Computed values

[r2SCAN meta-GGA] Ga₂In₆Sr₃BaGe₁₅ in R3, temperature: 300: κL,c(300 K) from DFT (r2SCAN) + phonon BTE = 0.40 W/mK
[r2SCAN+rVV10] MgTe₈ in C2, temperature: 300: κL,c(300 K) from DFT (r2SCAN) + phonon BTE = 0.39 W/mK